PBEsol predicts that As substituting for Si at the Σ5 (310)[001] symmetric tilt grain boundary in fluorite NiSi2 (one solute atom per 0.92 nm²) (remark: not checked against measurements) has an impurity segregation energy at the most favourable site with respect to a substitutional lattice site in bulk NiSi2 (negative = exothermic) of -0.53 eV.